Zn<sub>2</sub>(NH<sub>2</sub>)F<sub>3</sub> [Pc, No. 7]
functional: r2SCAN+rVV10
B<sub>0</sub>: 25 GPa